[r²SCAN+U] SrCuCoF6 in C2: average volume of strontium atoms by Bader partitioning = 17.7 Å^3, average volume of copper atoms by Bader partitioning = 9.0 Å^3, average volume of cobalt atoms by Bader partitioning = 9.2 Å^3, average volume of fluorine atoms by Bader partitioning = 15.3 Å^3
[r²SCAN+U+rVV10] monoclinic RbBaFe2Cl8 in C2/m, No. 12: average volume of rubidium atoms by Bader partitioning = 28.5 Å^3, average volume of barium atoms by Bader partitioning = 28.3 Å^3, average volume of iron atoms by Bader partitioning = 12.1 Å^3, average volume of chlorine atoms by Bader partitioning = 33.0 Å^3
[r²SCAN] orthorhombic Hf6FeRh5 in Cmmm, No. 65: average volume of hafnium atoms by Bader partitioning = 13.5 Å^3, average volume of iron atoms by Bader partitioning = 16.9 Å^3, average volume of rhodium atoms by Bader partitioning = 21.3 Å^3
[r²SCAN] cubic Cd3ZnF8 in Pm-3m, No. 221: average volume of cadmium atoms by Bader partitioning = 13.4 Å^3, average volume of zinc atoms by Bader partitioning = 9.2 Å^3, average volume of fluorine atoms by Bader partitioning = 12.3 Å^3
[r²SCAN+rVV10] triclinic C19H13ClN2O2 in P-1, No. 2: average volume of carbon atoms by Bader partitioning = 10.3 Å^3, average volume of hydrogen atoms by Bader partitioning = 6.3 Å^3, average volume of oxygen atoms by Bader partitioning = 18.6 Å^3, average volume of nitrogen atoms by Bader partitioning = 10.1 Å^3, average volume of chlorine atoms by Bader partitioning = 30.1 Å^3
[r²SCAN] cubic Sr3Ag4Al4 in I-43m, No. 217: average volume of strontium atoms by Bader partitioning = 21.4 Å^3, average volume of silver atoms by Bader partitioning = 35.3 Å^3, average volume of aluminum atoms by Bader partitioning = 15.5 Å^3
[r²SCAN+rVV10] tetragonal In2Se5 in I4/m, No. 87: average volume of indium atoms by Bader partitioning = 18.8 Å^3, average volume of selenium atoms by Bader partitioning = 30.3 Å^3
[r²SCAN] MgPdGa3 in P21/c: average volume of magnesium atoms by Bader partitioning = 6.8 Å^3, average volume of palladium atoms by Bader partitioning = 21.5 Å^3, average volume of gallium atoms by Bader partitioning = 19.3 Å^3
[r²SCAN] SrSc4Si5O17 in P21/m: average volume of strontium atoms by Bader partitioning = 17.8 Å^3, average volume of scandium atoms by Bader partitioning = 8.7 Å^3, average volume of silicon atoms by Bader partitioning = 2.7 Å^3, average volume of oxygen atoms by Bader partitioning = 14.9 Å^3
[r²SCAN+rVV10] monoclinic Ba6BiTe2I3 in C2/m, No. 12: average volume of barium atoms by Bader partitioning = 31.2 Å^3, average volume of bismuth atoms by Bader partitioning = 60.3 Å^3, average volume of tellurium atoms by Bader partitioning = 55.1 Å^3, average volume of iodine atoms by Bader partitioning = 54.1 Å^3
[r²SCAN+rVV10] LaAs2 in Cmce: average volume of lanthanum atoms by Bader partitioning = 21.6 Å^3, average volume of arsenic atoms by Bader partitioning = 26.5 Å^3
[r²SCAN] rhombohedral CaCu2Si in R3m, No. 160: average volume of calcium atoms by Bader partitioning = 15.0 Å^3, average volume of copper atoms by Bader partitioning = 18.0 Å^3, average volume of silicon atoms by Bader partitioning = 22.3 Å^3
[r²SCAN] tetragonal Ni4In in I4/m, No. 87: average volume of nickel atoms by Bader partitioning = 11.7 Å^3, average volume of indium atoms by Bader partitioning = 14.4 Å^3
[r²SCAN+rVV10] Rb3Bi2NpSe6 in C2/m: average volume of rubidium atoms by Bader partitioning = 28.5 Å^3, average volume of bismuth atoms by Bader partitioning = 24.2 Å^3, average volume of neptunium atoms by Bader partitioning = 22.7 Å^3, average volume of selenium atoms by Bader partitioning = 37.4 Å^3
[r²SCAN] trigonal ZrGe2O6 in P-31m, No. 162: average volume of zirconium atoms by Bader partitioning = 10.3 Å^3, average volume of germanium atoms by Bader partitioning = 5.9 Å^3, average volume of oxygen atoms by Bader partitioning = 12.0 Å^3
[r²SCAN] tetragonal V5Ir4Pd in P4/mmm, No. 123: average volume of vanadium atoms by Bader partitioning = 9.5 Å^3, average volume of iridium atoms by Bader partitioning = 18.1 Å^3, average volume of palladium atoms by Bader partitioning = 17.8 Å^3